Task: estimate the DFT-r2SCAN result for monoclinic Na₃Mn₂TaS₆ (space group C2/m).
Answer: shortest Ta–S distance 2.47 Å, shortest Mn–S distance 2.59 Å and shortest Na–S distance 2.81 Å

Task: estimate the DFT-r2SCAN result for rhombohedral Ca₃Pt₇Cu₂ (space group R3̄m).
Answer: shortest Pt–Cu distance 2.57 Å, first-neighbor distance r(Pt–Pt) 2.67 Å, shortest Ca–Pt distance 3.10 Å and shortest Ca–Cu distance 3.11 Å